Simulation summary

NaPd6Th (space group P4/mmm) by r²SCAN -> density 10.82 g/cm³, energy above competing phases -2 meV/atom, cohesive energy 4.53 eV/atom, states at Fermi level 0.37 per eV per atom
LiSr3AlSb2Se2 (space group P2/m) by r2SCAN+rVV10 -> formation energy -1.50 eV/atom
MgCd3S4 (space group Cmcm) by r2SCAN+rVV10 -> density 3.99 g/cm³, energy above competing phases 57 meV/atom, cohesive energy 3.21 eV/atom
Ni6PtSn (space group Fm-3m) by r²SCAN -> formation energy -0.08 eV/atom
Al2CuF2Li3O4 (space group P-3m1) by r²SCAN -> formation energy -2.75 eV/atom
Mg5TeSe3S (space group P21) by r²SCAN -> bulk modulus 48 GPa
Bi2Nb4O13 (space group Cmc21) by r2SCAN+rVV10 -> formation energy -2.53 eV/atom
rock-salt strontium monotelluride by the study of doping limits (r2SCAN+rVV10, against HSE06's band edges) -> p-type doping limit above the valence-band top -0.54 eV, n-type doping limit below the conduction-band bottom -1.40 eV, higher doping limit -0.54 eV
B13C3N12 (space group P-3m1) by HSE06 -> calculated least direct gap 2.21 eV
CsTe2Tl (space group C2/c) by r2SCAN+rVV10 -> formation energy -0.68 eV/atom
CaFe3O13P3 (space group P21/m), (101) surface by r2SCAN+U -> surface energy 0.85 J/m2
FeLiO7Sb2 (space group C2221), element: O by r2SCAN+U -> energy of a vacancy of O in a face 1.49 eV
O3PdSr (space group Cmcm) by r2SCAN+rVV10 -> elongation of the equilibrium shape 1.09, flatness of the equilibrium shape 1.03, share of the equilibrium shape on its main form of face 46 %, mean surface energy of the equilibrium shape 1.48 J/m², formation energy of a 5 nm particle -1.525 eV per atom, sphericity of the equilibrium shape 0.92
ZrSi2-type titanium digermanide, neutral Ge monovacancy (VGe) by r²SCAN -> energy of a vacancy of the most electronegative element 0.07 eV, change of the net moment by a vacancy 0.00 μB
CuPSe2 (space group C2/c) by HSE06 -> calculated least direct gap 1.73 eV, calculated band gap with spin-orbit coupling 1.25 eV
Fe4Ni3Pt2 (space group I4/mmm) by r²SCAN -> volume 12.4 Å³/atom